Computed values

| formula | case | functional | remark | infrared intensity per cell for polarization perpendicular to the surface [km/mol] |
|---|---|---|---|---|
| Ir(111), with a quarter layer of O in fcc hollows (2×2) | band of the skeletal bend at CH bonded to two C and Ru (mixed with the antisymmetric Ru-C stretch of CH bonded to two C and Ru; 2 modes per cell) at the reacting site after the step RuCp2 → Ru(C5H5)* + C5H5*, 1.0 nm² cell | rev-vdW-DF2 | not checked against measurements; the product may have lower forms | 0.2 |